Calculated properties

harmonic transition-state theory on r2SCAN+rVV10//rev-vdW-DF2 gives the reaction Si2H6* → 2 SiH3* on Co/Si-terminated CoSi(100) precovered with 3.2 Me-amd per nm² (1.56 nm² cell, Me-amd: N,N'-dimethylacetamidinate) (remark: the same calculation in rev-vdW-DF2 missed its lab check on clean surfaces' barriers; the layer has a lower arrangement that the search missed; the saddle has no imaginary mode on a rigid slab; the slab's lower magnetic state isn't used) a log10 of the reverse rate constant in s⁻¹ at 300 °C, per site at unit coverages of 4.1 and a log10 of the reactive sticking coefficient at 300 °C, neglecting site blocking by the layer of 0.0. harmonic transition-state theory on optB88-vdW//rev-vdW-DF2 gives the reaction Ir(EtCp)(chd)* + O* → Ir(chd)* + cyclo[C(CH2CH3)(O)CHCHCHCH]* on Ir(100) (chd: 1,3-cyclohexadiene) (remark: the same calculation in rev-vdW-DF2 missed its lab check on barriers; DFT didn't follow the whole path) a log10 of the reverse rate constant in s⁻¹ at 300 °C, per site at unit coverages of -19.0. harmonic transition-state theory on optB88-vdW//rev-vdW-DF2 gives the dissociation of SiH3CH3* into CH3* and SiH3* on the Si-terminated NiSi2(111) slab precovered by PF3 at 1.7 per nm² (A = 1.15 nm²) (remark: the same calculation in rev-vdW-DF2 missed its lab check on clean surfaces' barriers; an adsorbed state may be short-lived) a log10 of the reverse rate constant in s⁻¹ at 300 °C, per site at unit coverages of -10.5. harmonic transition-state theory on RPBE//rev-vdW-DF2 predicts that the reaction Ti(CH3)Cp2* → Ti(CH3)(Cp)* + (Cp)* on Si/Ti-terminated C54-TiSi2(131) (axes a < b < c) has a log10 of the reverse rate constant in s⁻¹ at 300 °C, per site at unit coverages of -2.5. harmonic transition-state theory on rev-vdW-DF2 gives the dissociation of adsorbed Mo(CO)5 into adsorbed Mo(CO)4 and CO on the Si-terminated Mo5Si3(110) surface (remark: this method missed its lab check on barriers) a log10 of the reverse rate constant in s⁻¹ at 300 °C, per site at unit coverages of -0.4. harmonic transition-state theory on RPBE//rev-vdW-DF2 predicts that the reaction Ru(CH3C(CH2)CH3)Cl(CO)3* → RuCl(CO)3* + CH3C(CH2)CH3* on Al/Ru-terminated RuAl(110) (remark: the barrier may be far too high, as the path may not begin at the reactant's lowest pose) has a log10 of the reverse rate constant in s⁻¹ at 300 °C, per site at unit coverages of 6.4. harmonic transition-state theory on RPBE//rev-vdW-DF2 gives the reaction Si3H8* → SiH3SiH2SiH2* + H* on Si-terminated IrSi(011) (axes b < a < c) precovered with 2.5 CH2CHCH2 per nm² (1.57 nm² cell) (remark: the layer rearranges into a higher form than its reference, and a lower one may exist; an adsorbate has partly split; an adsorbed state may be short-lived; the saddle has no imaginary mode on a rigid slab; the saddle is mainly another motion than the bond's breaking) a log10 of the reverse rate constant in s⁻¹ at 300 °C, per site at unit coverages of 3.9. harmonic transition-state theory on rev-vdW-DF2 gives the reaction Si3H8* → SiH3SiH2SiH2* + H* on Si-terminated TaSi2(10-12) precovered with 3.9 N(CH3)2 per nm² (1.53 nm² cell) (remark: this method missed its lab check on clean surfaces' barriers; the surface itself rearranges; the layer rearranges into a higher form than its reference, and a lower one may exist; an adsorbed state may be short-lived) a log10 of the reverse rate constant in s⁻¹ at 300 °C, per site at unit coverages of 6.0. harmonic transition-state theory on rev-vdW-DF2 gives BH3* dissociation into BH2* + H* on the Rh(211) surface at an acac coverage of 1.7 nm⁻² (1.78 nm² cell, acac: acetylacetonate) (remark: this method missed its lab check on clean surfaces' barriers; an adsorbed state may be short-lived) a log10 of the reverse rate constant in s⁻¹ at 300 °C, per site at unit coverages of 8.2. harmonic transition-state theory on optB88-vdW//rev-vdW-DF2 predicts that the reaction MoO2Br2* + Si* → MoO2Br* + SiBr* on Si-terminated Mo3Si(110) precovered with 17.7 Si per nm² (1.35 nm² cell) (remark: the same calculation in rev-vdW-DF2 missed its lab check on clean surfaces' barriers; the surface itself rearranges; the layer rearranges into a higher form than its reference, and a lower one may exist; the search may have missed a lower arrangement of the layer; a lower path, on which other bonds change too, may exist) has a log10 of the reverse rate constant in s⁻¹ at 300 °C, per site at unit coverages of 5.3. harmonic transition-state theory on r2SCAN+rVV10//rev-vdW-DF2 gives the reaction I2* → 2 I* on W(110) (remark: the same calculation in rev-vdW-DF2 missed its lab check on barriers; no saddle, as the path falls straight to the products; a reactant or product has no intact minimum) a log10 of the reverse rate constant in s⁻¹ at 300 °C, per site at unit coverages of -13.9. harmonic transition-state theory on optB88-vdW//rev-vdW-DF2 predicts that the elementary step Ta(CH3)3(NH2)Cl2(ad) → Ta(CH3)3Cl2(ad) + NH2(ad) on ε-TaN(10-11) terminated by N atoms (remark: the same calculation in rev-vdW-DF2 missed its lab check on barriers; the barrier may be too low, as DFT didn't follow the whole path) has a log10 of the reverse rate constant in s⁻¹ at 300 °C, per site at unit coverages of -2.9. harmonic transition-state theory on rev-vdW-DF2 predicts that AlH(CH3)2* ⟶ AlH(CH3)* + CH3* on Al/Sc-terminated Al3Sc(111) with a N(CH3)2 areal density of 4.3 per nm² (A = 1.16 nm²) (remark: this method missed its lab check on clean surfaces' barriers; the layer rearranges into a higher form than its reference, and a lower one may exist; the barrier may be far too high, as the path may not begin at the reactant's lowest pose; the surface itself rearranges) has a log10 of the reverse rate constant in s⁻¹ at 300 °C, per site at unit coverages of 0.1. harmonic transition-state theory on RPBE//rev-vdW-DF2 gives the reaction Hf(N(CH3)2)3(Cp)* → Hf(N(CH3)2)2(Cp)* + N(CH3)2* on Si-terminated HfSi(210) (axes b < c < a) (remark: DFT didn't follow the whole path) a log10 of the reverse rate constant in s⁻¹ at 300 °C, per site at unit coverages of -3.4 and a common logarithm of the reaction probability per molecule striking the surface from the gas at 300 °C of -19.9. harmonic transition-state theory on r2SCAN+rVV10//rev-vdW-DF2 predicts that the reaction HCl* → Cl* + H* on Si-terminated PtSi(011) (axes b < a < c) precovered with 7.6 Pt per nm² (1.58 nm² cell) (remark: the same calculation in rev-vdW-DF2 missed its lab check on clean surfaces' barriers; the surface itself rearranges; the layer rearranges into a lower form than its reference; the layer has a lower arrangement that the search missed; the saddle has no imaginary mode on a rigid slab) has a log10 of the reverse rate constant in s⁻¹ at 300 °C, per site at unit coverages of -2.1. harmonic transition-state theory on optB88-vdW//rev-vdW-DF2 gives surface AlH(CH3)2 splitting into AlH(CH3) and CH3, all adsorbed, on Al/Ir-terminated IrAl(110) precovered with 9.8 F per nm² (A = 1.02 nm²) (remark: the same calculation in rev-vdW-DF2 missed its lab check on clean surfaces' barriers; the surface itself rearranges; the layer rearranges into a higher form than its reference, and a lower one may exist; an adsorbed state may be short-lived; the layer has a lower arrangement that the search missed; the saddle has no imaginary mode on a rigid slab; the search may have missed a lower arrangement of the layer; may include a further rebuilding of the surface) a log10 of the reverse rate constant in s⁻¹ at 300 °C, per site at unit coverages of 6.7. harmonic transition-state theory on RPBE//rev-vdW-DF2 predicts that the reaction Pt(CH3)3(Cp)* → Pt(CH2)(CH3)2(Cp)* + H* on Pt(111) (remark: an adsorbate's ring lies on the surface, and has nearly left its metal) has a log10 of the reverse rate constant in s⁻¹ at 300 °C, per site at unit coverages of 2.2. harmonic transition-state theory on rev-vdW-DF2 gives the reaction Ru(C2H5)Cp(CO)* → Ru(C2H5)(CO)* + (Cp)* on Ru(10-11) (remark: this method missed its lab check on barriers; only an estimate, as no saddle converged) a log10 of the reverse rate constant in s⁻¹ at 300 °C, per site at unit coverages of 8.1. harmonic transition-state theory on optB88-vdW//rev-vdW-DF2 predicts that the reaction MoCp2* + H* → Mo(Cp)* + CpH* on Mo/N-terminated β-Mo2N(001) (remark: the same calculation in rev-vdW-DF2 missed its lab check on barriers; a lower path, on which other bonds change too, may exist; only an estimate, as no saddle converged) has a log10 of the reverse rate constant in s⁻¹ at 300 °C, per site at unit coverages of -6.5. harmonic transition-state theory on RPBE//rev-vdW-DF2 gives the reaction CH3CH2OH* → CH2CH2OH* + H* on Mo(110) precovered with 2.3 (EtCp) per nm² (1.75 nm² cell) a log10 of the reverse rate constant in s⁻¹ at 300 °C, per site at unit coverages of 8.9 and a log10 of the reactive sticking coefficient at 300 °C, neglecting site blocking by the layer of -19.6.